Simulation summary

* TlHgCl (space group P4/nmm), (100) surface, 8.7 Å thick film: HSE12 ionization energy 5.40 eV
* W3TaSe8 (space group Imm2), neutral Ta-on-W antisite (Ta(W)) (site 2 of 2), 24 atoms per supercell, pure elements as reference: r2SCAN+SOC (remark: doubtful: it includes the strain energy of another functional's geometry) formation energy -0.91 eV
* Cu12Sr (space group C2/m), neutral interstitial Cu (Cu(i)), supercell of 26 atoms, under copper-rich conditions: HSE (remark: doubtful: it includes the strain energy of another functional's geometry) formation energy 2.02 eV
* RhMnHf2 (space group Fm-3m): r²SCAN density of states within about 0.2 eV of the Fermi level 0.345 states/eV per atom, mean Fermi velocity 3.310 10⁵ m/s
* gupeiite (Fe3Si): PBEsol+DMFT largest lasting moment of a d shell in the paramagnet 2.357 μB, largest instantaneous moment of a d shell 2.618 μB
* AlCa2F8, (100) surface slab, ≈13-Å-thick layer with the outermost Ca substituted by Ba, indices in the ordered crystal's lattice basis: HSE (remark: doubtful: the cells may differ in a second way, such as a distortion that only some of them made, so their differences needn't come from the stated change) density of states within about 0.2 eV of the Fermi level 0.488 states/eV per atom
* ScCoTiSi2 (space group C2/m), (010) surface, 3.9 Å film: HSE (remark: doubtful: it includes the strain energy of another functional's geometry) surface energy 2.27 J/m²
* Fe5Ge (space group P-3m1), neutral Fe-on-Ge antisite (Fe(Ge)), supercell size: 36 atoms: r²SCAN mean outward shift of the defect site's first shell of neighbours -0.045 Å, largest shift of a host atom 0.050 Å
* CdTiTeO6 (space group P312), (11-20) surface, 5.2 Å film: GGA-PBEsol ionization energy 7.61 eV
* Sn3TiS8 (space group P2/m), nanosheet, number of layers: 1: DFT-LDA electron affinity 6.20 eV
* Al3GaP2As2 (space group P-4m2), neutral Al-on-Ga antisite (Al(Ga)), supercell size: 32 atoms: HSE theoretical widest gap near the Fermi level 2.174 eV, theoretical gap between filled and empty levels 2.174 eV
* CaBa5 (space group P4/mmm), (110) surface, 10.3 Å thick film: HSE density of states within about 0.2 eV of the Fermi level 1.127 states/eV per atom
* TiTaNbRh (space group F-43m), (110) surface, 8.9 Å film: GGA-PBEsol theoretical band gap 0.00 eV
* Sc4Y5Mg (space group P4/mmm), (110) surface, 4.9 Å thick film: GGA-PBEsol density of states within about 0.2 eV of the Fermi level 2.595 states/eV per atom
* Ni3AuInBi (space group P3m1): r2SCAN+rVV10 density of states within about 0.2 eV of the Fermi level 0.430 states/eV per atom
* Sn2Ti6O (space group P-3m1): DFT-LDA (remark: doubtful: it includes the strain energy of another functional's geometry) formation energy -1.02 eV per atom
* Ni3Ti-type Pt3Ti, Ti-site Mg (Mg(Ti)) (site 2 of 2), 1 out of 12: HSE substitution energy 0.54 eV
* GaAl2As2Sb (space group Imm2), (010) surface, 12.4 Å film: EV93 ionization energy 4.47 eV
* Zn4CaSr5 (space group P4/mmm), (110) surface, 10.9 Å thick film: HSE (remark: doubtful: it includes the strain energy of another functional's geometry) surface energy 0.51 J/m²
* WRh2O6 (space group P42/mnm): r²SCAN (remark: doubtful: the gap is so narrow that the bands may be crossed or inverted) theoretical band gap 0.05 eV
* Fe2GeSi (space group P4/mmm), Si-site Al (Al(Si)), 1 out of 8: DFT-LDA (remark: doubtful: the average over energy may be far from the value at the Fermi level itself, and can even change the other way) density of states within about 0.4 eV of the Fermi level 0.405 states/eV per atom
* Pd4Sr2GeAs3 (space group P-4m2), neutral Pd vacancy defect (Vac(Pd)) (site 3 of 3), 30 atoms per supercell, pure elements as reference: r²SCAN formation energy 1.37 eV
* Ga5IrSc3 (space group P-62m), (10-10) surface, 11.4 Å thick film: HISS theoretical band gap 0.00 eV
* W2Ta2S7Te (space group P1), Ta-site Sc (Sc(Ta)) (4-fold site), 1 out of 4: r2SCAN+D3(BJ) substitution energy -0.26 eV